First-principles data

Na4AgAuAs2 (space group C2/m) was studied in r2SCAN meta-GGA, where its ΔE_f equals -0.5 eV per atom.
Within r2SCAN meta-GGA, Y2CuGe4O12 (space group P-1) is found to have a ΔE_f of -2.3 eV per atom.